Simulation summary

a T-phase (P4mm) PbTiO$_{3}$ (001) layer between two grounded Rh (001) contacts (film of 16 cation layers, bottom termination TiO$_{2}$, top termination PbO, face-centred cubic Rh electrodes matched to the film lattice, ideal abrupt interfaces, single-domain) was studied in PBEsol with a finer k-mesh on r²SCAN+rVV10 geometries (remark: not checked against measurements), where its energy difference between the polarities (polarized up minus down) equals -0.72 J/m².

(001)-oriented polar orthorhombic Hf$_{0.5}$Zr$_{0.5}$O$_{2}$ (space group Pca2_1) between short-circuited titanium-terminated TiN(111) electrodes (8 cation planes thick, ordered alloy, rock-salt TiN strained to fit the film, abrupt single-domain model, polarization counted from cubic fluorite, with W in place of the metal of the electrode's first plane at its top interface) was studied in PBEsol with a finer k-mesh on r²SCAN+rVV10 geometries (remark: not checked against measurements), where its energy difference between the polarities (polarized up minus down) equals -1.26 J/m².

Within PBEsol with a finer k-mesh on r²SCAN+rVV10 geometries, (001)-oriented polar orthorhombic ZrO$_{2}$ (space group Pca2_1) between short-circuited titanium-terminated TiN(111) electrodes (8 cation planes thick, rock-salt TiN strained to fit the film, abrupt single-domain model, polarization counted from cubic fluorite, with 1/2 O removed for each outermost cation at its top interface) (remark: not checked against measurements) is found to have an energy difference between the polarities (polarized up minus down) of 0.02 J/m².

a short-circuited Mo(110)/wurtzite Al$_{0.67}$Sc$_{0.33}$N(0001)/Mo(110) capacitor (8 cation planes thick, ordered alloy with zigzag chains of the rarer cation, bcc Mo strained to fit the film, single domain, with Ti in place of the metal of the electrode's first plane at its top interface) was studied in PBEsol with a finer k-mesh on r²SCAN+rVV10 geometries (remark: not checked against measurements; an interface reacted; an energy is sensitive to the k-mesh), where its energy difference between the polarities (polarized up minus down) equals 0.88 J/m².

a ferroelectric o-phase (Pca21) ZrO$_{2}$ (001) layer between two grounded Mo (110) contacts (8 cation planes thick, bcc Mo strained to fit the film, abrupt single-domain model, polarization counted from cubic fluorite, with 1 O removed for each outermost cation at its top interface) was studied in PBEsol on r²SCAN+rVV10 geometries (remark: not checked against measurements; an energy is sensitive to the k-mesh), where its energy difference between the polarities (polarized up minus down) equals 0.21 J/m².